According to PBEsol, orthorhombic Mn5Cu (Cmmm) has a compression modulus of 171 GPa.